Computed values

Calculations on H on Si's site in FeSi-type RuSi (space group P213) with r2SCAN with HSE06 band edges (remark: an unsure finite-size correction; spin-orbit coupling matters here, and is left out; may be too deep; a charge may not be stable; a less sure level; this method missed its lab check) yield a triple acceptor level (−2/−3) above Ev of 0.51 eV and a triple acceptor level (−2/−3) below Ec of 0.23 eV. Calculations on the ligand transfer O* + BF3 → O-BF2* + F*, which hands F to a top In atom (originally bonded to 5 O) on pristine bixbyite In2O3(111) surface (surface unit cell of 1.78 nm²) with rev-vdW-DF2//r2SCAN+rVV10 (remark: not checked against measurements; the ligand ends on another atom) yield an energy barrier from the adsorbed state of 0.39 eV, an apparent activation barrier relative to the separated reactants of -1.14 eV and a reverse reaction barrier of 0.24 eV. Calculations on Ru migration by the vacancy mechanism in TiAlN2 (space group I41/amd) (an ordered alloy, on N's site, paired with a vacancy of N) with RPBE on r2SCAN geometries (remark: not checked against measurements) yield an Eb(solute–vacancy), with Eb > 0 for attraction of 1.14 eV. With PBEsol on rescaled r2SCAN geometries, we obtain for a freestanding 0.63 nm thick membrane with (110) surface orientation, made of RhAl (rhodium aluminide) (space group Pm-3m) (thickness: 3 atomic layers, top-side adsorbate: ordered O at 8 atoms/nm², temperature: 300 K, transport direction: [1-10]) (remark: not checked against measurements) a width-normalized ballistic conductance at ΔEF = -0.2 eV of 3.72 G₀/nm, a width-normalized ballistic conductance at ΔEF = -0.1 eV of 3.19 G₀/nm, a width-normalized ballistic conductance at ΔEF = +0.1 eV of 3.09 G₀/nm and a width-normalized ballistic conductance at ΔEF = +0.2 eV of 3.19 G₀/nm.